Computed values

[PET-OMat-S (machine-learned potential)] Ti3Co2NiSi3 (Amm2), (110) surface, 7.0 Å film: surface energy = 2.44 J m-2
[DFT-LDA] rock-salt AgCl (Fm-3m), (001) surface, 14.0 Å film: conduction band minimum below the vacuum level = 5.23 eV; vs experiment: AgCl (Fm-3m): electron affinity 3 eV